NiHf3S6 [R3]
functional: r²SCAN
heat of formation: -1.62 eV/atom

Ti3Cr2Ge3 [P63/mcm]
functional: r²SCAN
heat of formation: -0.47 eV/atom

Zr3Sb [P42/n]
functional: PBEsol
heat of formation: -0.54 eV/atom

FeNi2Ir2 [R-3m]
functional: r²SCAN
heat of formation: 0.05 eV/atom